We ran r²SCAN+U on Tl2MnVI6 (R-3) and found that its E_form is -0.7 eV/atom.
We ran DFT-HSE06 on WOI3 (Immm) and found that its calculated bandgap energy is 0.9 eV.
We ran DFT-r2SCAN on Li3NiNCl (Pmmm) and found that its atomic volume is 16 Å3/atom.
When AuSb4 (R-3m) is calculated with DFT-r2SCAN, the ρ_calc is 8.25 g cm⁻³, the ΔE vs. competing phases is 32 meV per atom, the atomization energy per atom is 2.72 eV/atom and the electronic density of states at the Fermi level N(EF) is 0.33 per eV per atom.